Crystal & Space group & Case & Theory & Remark & Result \\
\hline
monoclinic HfO2 & P21/c & Sn on Hf's site next to interstitial N, charge +2, C1 symmetry, local vibrational mode: the 2nd highest of 2, an asymmetric O-N-O stretch & HSE06 at r2SCAN's lattice & its lab check passed, but had no case like this & harmonic wavenumber ν̃ 1038 cm⁻¹ \\
H-saturated Si(100)-2×1 (two H per dimer, one on each Si) & - & band of the bend of SiH bonded to three Si (2 modes per cell) at the reacting site after the step Si-H* + HfBr4 → Si-HfBr3* + HBr, 1.2 nm² per periodic cell & PBEsol & the product may have lower forms & intensity-weighted mean harmonic frequency 581 cm⁻¹ \\
(101) surface of α-cristobalite SiO2 with 4.9 Q³ silanols/nm² & - & band of the torsion of OH bonded to Hf (one mode per cell) at the reacting site before the step Hf-O-H* + SiH3(NiPr2) → Hf-O-SiH3* + HNiPr2 (earlier: HfCl4 binds at O-H and loses Cl as HCl, then H2O replaces the grafted group's Cl with OH, releasing HCl (three times)), 1.6 nm² per periodic cell & PBEsol & such values missed their lab check in r2SCAN+rVV10; less sure, as it couples to atoms that were held & band position (harmonic approximation) 419 cm⁻¹ \\
Ge(100)-(2×1) with coadsorbed OH and H (one pair per dimer, all OH along one edge of the dimer row) & - & band of the antisymmetric deformation of CH3 bonded to Si (6 modes per cell) at the reacting site after the step O-H* + SiMe3(NMe2) → O-SiMe3* + HNMe2, 1.3 nm² per periodic cell & PBEsol & the product may have lower forms & intensity-weighted mean harmonic frequency 1379 cm⁻¹ \\
β-Si3N4(0001) with 6.0 NH2 and 6.0 NH per nm² & - & gain peak (mostly the N-H stretch of hydrogen-bonded NH bonded to two Si) in the infrared difference spectrum (after less before, reacting groups only, field normal to the surface, 20 cm-1 line width) of the step N-H* + SiH3(NiPr2) → N-SiH3* + HNiPr2, 1.5 nm² cell & r2SCAN+rVV10 & such values missed their lab check in r2SCAN+rVV10; the product may have lower forms & band position (harmonic approximation) 3403 cm⁻¹ \\